First-principles data

compound, system, method, remark, calculated largest energy gap near the Fermi level [eV], measured
perovskite YTiO₃, "ruthenium on the titanium site, 1/8 substitution", HSE06, doubtful, 0.799, "undoped YTiO3 (Pnma): band gap 1.0 eV (Mott gap, approximate)"